Ga3Al (No. 221) by LDA (remark: doubtful) → mean carrier speed at the Fermi energy 11.70 10⁵ m/s
ZrPd (No. 129) by PBEsol (remark: doubtful) → mean carrier speed at the Fermi energy 3.056 10⁵ m/s
LaNiPtGa (No. 160) by rev-vdW-DF2 (remark: doubtful) → mean carrier speed at the Fermi energy 4.577 10⁵ m/s
SrCa2Cd (No. 99) by BLYP (remark: doubtful) → mean carrier speed at the Fermi energy 3.487 10⁵ m/s
Cu3Co (No. 47) by PBEsol → mean carrier speed at the Fermi energy 3.054 10⁵ m/s, spin polarisation near the Fermi level -62.58 %, Hill-averaged shear modulus GH 69.52 GPa, isotropic Young's modulus in the Voigt–Reuss–Hill (VRH) scheme 185.0 GPa, Voigt-Reuss-Hill Poisson ratio ν_VRH 0.331, polycrystalline longitudinal sound velocity 5.425 km/s
NiCuAl2 (No. 160) by revTPSS (remark: doubtful) → mean carrier speed at the Fermi energy 5.974 10⁵ m/s
LaTiNi2 (Amm2) by HSE06 → mean carrier speed at the Fermi energy 3.526 10⁵ m/s
AgCuAl2 (No. 160) by optB86b-vdW (remark: doubtful) → mean carrier speed at the Fermi energy 7.934 10⁵ m/s
ZnMg (R-3m) by BEEF-vdW (remark: doubtful) → mean carrier speed at the Fermi energy 9.003 10⁵ m/s
dhcp Pd (No. 194) by PBEsol → mean carrier speed at the Fermi energy 2.398 10⁵ m/s, unscreened plasma energy averaged over polarisation directions 5.774 eV, bare in-plane plasma frequency ωp,ab 6.348 eV, ρ0λ averaged over transport directions 4.566 10⁻¹⁶ Ω m², basal-plane resistivity scaling figure of merit (ρ0λ) 3.959 10⁻¹⁶ Ω m², out-of-plane (c-axis) ρλ product 6.584 10⁻¹⁶ Ω m²; vs experiment: Pd (Fm-3m): plasma energy 6.5 eV (crystalline, Drude fit)
beta-AlPt by r2SCAN (remark: doubtful) → mean carrier speed at the Fermi energy 9.709 10⁵ m/s
alpha-NiS (No. 194) by SCAN+rVV10 (remark: doubtful) → mean carrier speed at the Fermi energy 3.441 10⁵ m/s
TaPd2 (No. 71), +2.4% equibiaxial strain in (001) by optPBE-vdW → mean carrier speed at the Fermi energy 4.809 10⁵ m/s, energy difference ΔE with respect to the unstrained lattice 19.04 meV/atom, half-trace of the in-plane stress tensor (compression negative) 7.769 GPa
Ba2CoGa (No. 160), +0.5% [11-20] uniaxial strain by PBEsol (remark: doubtful) → mean carrier speed at the Fermi energy 2.077 10⁵ m/s
TiPtGe (No. 187) by HSE06 (remark: doubtful) → mean carrier speed at the Fermi energy 2.716 10⁵ m/s
MgLaY (No. 107) by HSE06 → mean carrier speed at the Fermi energy 2.174 10⁵ m/s
CaY2Ru (No. 123) by LAK (remark: doubtful) → mean carrier speed at the Fermi energy 3.187 10⁵ m/s
CaLa2Cu (No. 123) by HSE06 (remark: doubtful) → mean carrier speed at the Fermi energy 3.718 10⁵ m/s
La2CdSi (No. 47) by PBEsol (remark: doubtful) → mean carrier speed at the Fermi energy 2.982 10⁵ m/s
B2 ScZn (No. 221) by r2SCAN+SOC (remark: doubtful) → mean carrier speed at the Fermi energy 4.163 10⁵ m/s
kotulskite (PdTe) (No. 194), +2.4% [1-100] uniaxial strain by LDA (remark: doubtful) → mean carrier speed at the Fermi energy 5.881 10⁵ m/s
CaZn2In (No. 225) by optB88-vdW (remark: doubtful) → mean carrier speed at the Fermi energy 10.49 10⁵ m/s
TaPd (No. 129), -3% equibiaxial strain in (001) by PBEsol+SOC (remark: doubtful) → mean carrier speed at the Fermi energy 4.160 10⁵ m/s
Ca2AgCd (No. 123) by HSE06 (remark: doubtful) → mean carrier speed at the Fermi energy 6.645 10⁵ m/s
Sc2ZrZn (P4/mmm) by rev-vdW-DF2 (remark: doubtful) → mean carrier speed at the Fermi energy 2.355 10⁵ m/s
WMoRh2 (No. 47) by LDA (VWN) (remark: doubtful) → mean carrier speed at the Fermi energy 5.832 10⁵ m/s
Ni2AuIn (P4/mmm), on the lattice of Pd2AuIn by r2SCAN (remark: doubtful) → mean carrier speed at the Fermi energy 2.690 10⁵ m/s
Al3Sn (Pm-3m) by vdW-DF2 (remark: doubtful) → mean carrier speed at the Fermi energy 10.15 10⁵ m/s
Cu3Au-type TiPt3 by r2SCAN+rVV10 → mean carrier speed at the Fermi energy 2.701 10⁵ m/s
Pd2AgSn (No. 123), in the Au2AgSn lattice by HSE06 (remark: doubtful) → mean carrier speed at the Fermi energy 9.052 10⁵ m/s
ScInSnAl (Pmmm) by r2SCAN (remark: doubtful) → mean carrier speed at the Fermi energy 6.326 10⁵ m/s
HfNb2Au (P4/mmm) by PBEsol (remark: doubtful) → mean carrier speed at the Fermi energy 3.036 10⁵ m/s